DFT results

Calculations on PbFCl-type bismuthyl bromide with vdW-DF-cx yield a calculated band-gap energy of 1.97 eV. In the lab, it shows a band gap of 2.7 eV (matlockite, indirect, approximate value).

With DFT-PBEsol, we obtain for the (100) surface of CrSnO4 (space group Cmmm) (9.8 Å film) a largest atomic spin magnetic moment of 2.233 μB.

With PET-OMAD-S (machine-learned potential), we obtain for the (11-20) surface of ScTaC2 (space group R-3m) (9.5 Å film) a specific surface energy of 3.30 J m⁻².

Calculations on a sheet of In2SeS (space group P3m1) (2 layers) with PBE+D4 yield an electron affinity χ of 4.49 eV.

Calculations on Se<sub>In</sub><sup>×</sup> (site 3 of 4) in ordered InSe<sub>0.75</sub>S<sub>0.25</sub> (space group P3m1, No. 156) (relative to the pure elements, supercell of 32 atoms) with PBE+D3 (remark: doubtful: it includes the strain energy of another functional's geometry) yield an energy of formation of 2.22 eV.

Calculations on a (010) film of ordered Sc<sub>0.5</sub>In<sub>0.5</sub>N (~9 Å thick, outermost Sc replaced by Al) with DFT-PBEsol yield an E<sub>vac</sub> − E<sub>VBM</sub> of 4.80 eV.

With PBE0@PBE, we obtain for ordered Hf<sub>0.5</sub>Zr<sub>0.5</sub>O<sub>2</sub> (010) (space group P2<sub>1</sub>/m, No. 11) (5.4 Å thin film) an E<sub>vac</sub> − E<sub>VBM</sub> of 8.16 eV.

With DFT-r2SCAN, we obtain for KO<sub>3</sub>Cl phase II (11-20) (space group R3m, No. 160) (14.3 Å thin film) an E<sub>vac</sub> − E<sub>VBM</sub> of 6.64 eV.

With DFT-r2SCAN, we obtain for W<sub>Ti</sub> (site 4 of 4) in Ti<sub>6</sub>TaVC<sub>4</sub> (space group Cm, No. 8) (on 1 of 12 sublattice sites) an average DOS within approximately ±0.4 eV of the Fermi level of 0.642 states/eV per atom.

Calculations on a sheet of antimonselite (antimony(III) selenide) (2 layers thick) with rVV10 yield an electron affinity χ of 4.52 eV. Experimentally, Sb2Se3 (Pnma) has an electron affinity of 4.15 eV.

With DFT-PBE, we obtain for RuPtAuCu (110) (space group Pmm2, No. 25) (4.5 Å thin film) (remark: doubtful) a magnetic moment per atom of 0.12 μB/atom.

With DFT-PBEsol, we obtain for Sn<sub>Sb</sub> in ordered In<sub>0.5</sub>Al<sub>0.5</sub>Sb (space group I-42d, No. 122) (on 1 of 16 sublattice sites) a unit-cell edge length a of 6.380 angstrom, a cell length c of 12.51 angstrom, an average of the 4 shortest interatomic distances from the doping site of 2.712 angstrom and a change in cell volume per atom of 0.018 %.